Calculated properties

| formula | case | functional | remark | shortest bond length Ti-Si [Å] | longest bond length Ti-Si [Å] | shortest bond length Ti-C (to the adsorbate) [Å] | longest bond length Ti-C (to the adsorbate) [Å] |
|---|---|---|---|---|---|---|---|
| clean (001) face of TiSi2 in the C54 structure | surface Ti atom (bonded to 8 Si, and to 2 C of the adsorbate; level with the adsorbate-free surface's top heavy atom) beside intact adsorbed C2H2, surface concentration Γ = 0.64 nm⁻² | r2SCAN+rVV10 | the thin slab distorts; the surface is metastable, as it has a lower form | 2.54 | 2.86 | 2.34 | 2.35 |